Computed values

At the optB86b-vdW level, the Mg₂TaN₃ (100) surface (space group Cmc2₁) (15.2 Å slab) shows an electron affinity χ of 2.22 eV.
According to PBEsol+D3(BJ), the In₂Al₃P₅ (100) surface (space group C2) (17.8 Å slab) has an electron affinity χ of 3.46 eV.
According to HSE06+D3, a sheet of SrH₂S₂ (space group P-3m1) (4L) has an electron affinity χ of 1.16 eV.
According to HISS, a (100) film of BaAl₂S₄ (with a thickness of about 8 Å, orientation given in the ordered crystal's own axes) has an electron affinity χ of 2.40 eV.
At the r2SCAN+D3(BJ) level, the SrAgBi (001) surface (space group P4/nmm) (7.5 Å slab) shows an electron affinity χ of 2.34 eV.
According to DFT (LDA), a sheet of CaSb₂F₁₂ (space group C2) (number of layers: 1) has an electron affinity χ of 6.28 eV.
At the optPBE-vdW level, a sheet of WMo₄Se₁₀ (space group Cm) (number of layers: 1) shows an electron affinity χ of 4.05 eV.
At the PBEsol+D3(BJ) level, the (11-20) surface of K2SiH6 (space group P-3m1) (10.6 Å film) shows an electron affinity χ of 2.34 eV.
According to DFT (r2SCAN), the SrZnAsF (100) surface (space group P4/nmm) (6.1 Å slab) has an electron affinity χ of 2.77 eV.
At the HSEsol level, the PbCdOCl₂ (010) surface (space group P2₁/c) (12.0 Å slab) shows an electron affinity χ of 3.39 eV.
At the BLYP+D3(BJ) level, the (100) surface of Mg3Hg2Se5 (space group I-4m2) (4.3 Å film) shows an electron affinity χ of 3.50 eV.
At the HLE17 level, a (100) film of Rb₂PBr₅ (~12 Å thick, indexed on the ordered crystal's axes, outermost Br replaced by Cl) shows an electron affinity χ of 4.53 eV.
At the hybrid DFT (HSE06) level, the (010) surface of HPbOI (space group Pnma) (6.3 Å film) shows an electron affinity χ of 2.22 eV.
At the DFT-PBEsol level, a neutral arsenic-on-sulfur antisite defect (As_S) in a sheet of SiAsS (cell size N_atoms = 36) shows an electron affinity χ of 5.00 eV.
According to hybrid DFT (HSE06), the (110) surface of NaH3ZnO3 (space group P42bc) (7.6 Å film) has an electron affinity χ of 2.43 eV.
According to rVV10, a sheet of GeO (space group Imm2) (2L) has an electron affinity χ of 3.26 eV.